Calculated properties

SrTiF$_{5}$ (C2/c), at 3 GPa | r²SCAN | distance from strontium to the furthest atom in its first coordination sphere: 2.532 Å | volumetric strain: -11.08 %
NbVAu2 (P4/mmm), +1.5% biaxial strain in the (110) plane, other dimensions held | PBEsol | electronic density of states near the Fermi level (within about 0.2 eV): 1.136 states/eV per atom | mean Fermi velocity ⟨v$_{F}$⟩: 3.473 10⁵ m/s | ΔE vs. the undeformed cell: 10.13 meV/atom | mean in-plane stress σ$_{∥}$ (positive = tensile): 6.364 GPa
Mg$_{2}$Zn$_{3}$S$_{3}$Te$_{2}$ (R3m) | r²SCAN | harmonic average of the effective mass of holes over crystal directions: 0.342 m₀
TiSi$_{3}$C$_{4}$ (R3m), at 16 GPa | MN15-L | calculated direct band gap: 1.883 eV